## molybdenum (Mo) in Im$\bar{3}$m, cubic, migration of the Ga$_{\mathrm{Mo}}$–V$_{\mathrm{Mo}}$ pair, path: the lowest for long-range travel
DFT (PBEsol) results
remark: this method missed its lab check
migration energy E$_{m}$ at ΔV/V$_{0}$ = -1.5% (hydrostatic): 1.443 eV
migration energy E$_{m}$ at ΔV/V$_{0}$ = +1.5% (hydrostatic): 1.461 eV
migration energy at -2% biaxial strain in the (110) plane for the most favorable orientation: 1.342 eV
migration energy at +2% biaxial strain in the (110) plane for the most favorable orientation: 1.352 eV
activation energy for migration in the most favorable orientation, uniaxially stressed along [100] to -1% strain: 1.430 eV
activation energy for migration in the most favorable orientation, uniaxially stressed along [100] to +1% strain: 1.429 eV

## reactant complex of the gas-phase ligand exchange RuOF4 + SiH3N(CH3)2 → RuO(N(CH3)2)F3 + SiH3F, singlet state
ωB97X-D3(BJ) results
Ru-F bond length (bond that breaks during the reaction): 1.95 Å
Ru-F Mayer bond order (bond broken by the reaction): 0.60
Si-N bond length (bond that breaks during the reaction): 1.86 Å
Si-N Mayer bond order (bond broken by the reaction): 0.77
Ru-N internuclear distance for the bond formed in going from reactants to products: 2.11 Å
Mayer bond order of the new Ru–N bond made by the reaction: 0.62

## scandium trialuminide (Al$_{3}$Sc) in Pm$\bar{3}$m, cubic, Ti$_{\mathrm{Al}}$
RPBE results
remark: not checked against measurements; it's magnetic in only some functionals
formation energy above that of the most favorable Ti site, at the Al-rich extreme where the formation energy of a native defect falls to zero: 2.49 eV
formation energy above that of the most favorable Ti site, at the Sc-rich extreme where the formation energy of a native defect falls to zero: 0.00 eV
E$_{f}$ − E$_{f}$,min for Ti sites at mid-range chemical potentials: 1.00 eV

## a-In-Ga-O (cation ratio In:Ga = 3:1), O atom (bonded to 2 In and 1 Ga; 3.93 Å from the defect) at interstitial H (charge -1; as a hydroxyl; nearest metals In at 2.4 Å, In at 2.5 Å, In at 2.6 Å, Ga at 2.9 Å and In at 2.9 Å)
r2SCAN meta-GGA results
remark: not checked against measurements; a learned potential made the glass; it may ionize in a larger cell; metals trap two of the electrons, and in HSE06 such forms are almost never as stable as charge +1; without the cell's charged background, about 0.2 eV higher per unit of positive charge; with the core hole its sign may differ
O 1s XPS binding energy shift (initial-state approximation) referenced to the mean of all O sites in the defect-free film: -0.03 eV
O 1s BE shift (initial state only, same atom, defective minus pristine): -0.06 eV

## amorphous SiO$_{2}$ surface at a coverage of 4.1 OH per nm², Cl atom (in AlCl2; bonded to Al) of the adsorbed product of the step O-H* + AlCl3 → O-AlCl2* + HCl, surface coverage 0.69 nm⁻²
PBEsol ΔSCF on r²SCAN+rVV10 geometries results
remark: not checked against measurements; one small patch, and a learned potential made the glass; the surface is metastable, as it has a lower form; the product may have lower forms
Cl 2p3/2 binding energy shift relative to Cl bonded to Al in gas-phase AlCl$_{3}$: -1.73 eV

## Cl_O defect in a-In-Zn-O (In/Zn = 1/2), O site, original bond lengths 1.88 Å (Zn), 2.03 Å (In), 2.05 Å (In)
DD-PBE0 results
remark: a learned potential made the glass; not checked against measurements; one site in one model; includes a lasting rearrangement of the glass
energy of the oxygen vacancy filling reaction with half a molecule of Cl$_{2}$ (defect charge 0 unfilled and +1 filled, Fermi level at the conduction band minimum, negative if favoured): -1.01 eV
energy of the oxygen vacancy filling reaction with half a molecule of Cl$_{2}$ (defect charge +2 unfilled and +1 filled, Fermi level at the conduction band minimum, negative if favoured): -2.67 eV

## w-GaN:Sc with Sc at 50% of cation sites, fully relaxed Ga$_{24}$Sc$_{24}$N$_{48}$ supercell, one special quasi-random structure
DFT (PBEsol) results
remark: not checked against measurements
open-circuit longitudinal sound velocity along the c axis: 6.39 km/s

## bare TiN(100) versus amorphous SiO2 with 4.1 OH per nm², initial uptake of (1-ethyl-1,4-cyclohexadiene)(ethylbenzene)ruthenium after the inhibitor ethanol (100 Pa; a layer with a one-molecule gap in each cell wherever it stays), precursor at 10 Pa
transition-state theory on rev-vdW-DF2//r²SCAN+rVV10 (no better than guessing on published processes) results
remark: this method missed its lab check on sticking probabilities; first steps on ideal surfaces, not a film's selectivity; one patch of a glass that a learned potential made; the limits are for a further step that takes 1 s or no time; the reference surface relaxed to a lower form; the slab has a lower form; this approach missed its lab check on selectivity; uptake on SiO2 is rough; uptake on TiN(100) may be too low
lower limit of log10 of the uptake rate on TiN(100) over that on SiO$_{2}$ at 150 °C: -48.7
lower limit of log10 of the uptake rate on TiN(100) over that on SiO$_{2}$ at 250 °C: -39.4
lower limit of log10 of the uptake rate on TiN(100) over that on SiO$_{2}$ at 350 °C: -32.9
upper limit of log10 of the uptake rate on TiN(100) over that on SiO$_{2}$ at 150 °C: -42.6
upper limit of log10 of the uptake rate on TiN(100) over that on SiO$_{2}$ at 250 °C: -31.6
upper limit of log10 of the uptake rate on TiN(100) over that on SiO$_{2}$ at 350 °C: -25.7

## the reaction SiI2OC(CH3)(CHC(CH3)(O))* → acac* + SiI2* on Ru/Si-terminated CsCl-type RuSi(110), acac: acetylacetonate
rev-vdW-DF2 results
remark: this method missed its lab check
E$_{TS}$ − E$_{IS}$, with the adsorbed reactant as initial state: 1.02 eV

## decomposition of chemisorbed or physisorbed CHNH$_{2}$ to surface-bound CNH$_{2}$ and H on Ni/Si-terminated NiSi(111)
rev-vdW-DF2 results
remark: not checked against measurements
reaction energy with each species adsorbed separately: 0.32 eV

## amorphous mixed oxide of indium, gallium and zinc in the atomic proportions 5:1:3, O atom (bonded to 1 In, 2 Ga and 1 Zn; 3.63 Å from the defect) at interstitial H (charge -1; as a hydroxyl; nearest metals Zn at 2.4 Å, Zn at 2.4 Å, In at 2.7 Å, In at 2.7 Å and Ga at 2.7 Å)
r2SCAN meta-GGA results
remark: such values missed their lab check; a learned potential made the glass; it may ionize in a larger cell; metals trap two of the electrons, and in HSE06 such forms are almost never as stable as charge +1
¹⁷O QCC (C_Q): 3.23 MHz
η (EFG): 0.76

## gaseous SbOBr3, name: tribromooxoantimony
ωB97M-V//ωB97X-D3(BJ) results
weight of O-centered 2p orbitals in the vertical-ionization hole orbital: 86 %
weight of Br-centered 4p orbitals in the vertical-ionization hole orbital: 10 %
rms radius of the orbital vacated by ionization without geometry relaxation: 1.4 Å